Calculated properties

Compound	Theory	Remark	ΔH_r(T = 298 K) [kJ/mol]
gas-phase addition reaction of WO2Cl2 with NH3 giving WO(NH2)(OH)Cl2	PBE0-D3(BJ)//ωB97X-D3(BJ)	not checked against measurements	-13.2